DFT results

Within HSE06, HfSi2O3N2 in No. 55 (temperature: 300, grain: 20) is found to have a κL along c at 300 K (HSE06, phonon BTE) of 50.92 W/(m·K).
Within HSE06, calcite-type gallium borate in No. 167 (temperature: 300) is found to have a κL along c at 300 K (HSE06, phonon BTE) of 15.87 W/(m·K).
Within HSE06, MgZnO2 in No. 115 (temperature: 300) is found to have a κL along c at 300 K (HSE06, phonon BTE) of 35.15 W/(m·K).
Within HSE06, ScSbO4 in No. 65 (temperature: 300) is found to have a κL along c at 300 K (HSE06, phonon BTE) of 52.86 W/(m·K).
Within HSE06, IrBO3 in No. 167 (temperature: 300) is found to have a κL along c at 300 K (HSE06, phonon BTE) of 77.65 W/(m·K).
Within HSE06, LiAg3Si2O6 in No. 29 (temperature: 300) is found to have a κL along c at 300 K (HSE06, phonon BTE) of 0.89 W/(m·K).
YScO2Se in P3m1 (temperature: 300) was studied in HSE06, where its κL along c at 300 K (HSE06, phonon BTE) equals 6.66 W/(m·K).
Within HSE06, Mg4Zr15O34 in No. 2 (temperature: 300) is found to have a κL along c at 300 K (HSE06, phonon BTE) of 1.98 W/(m·K).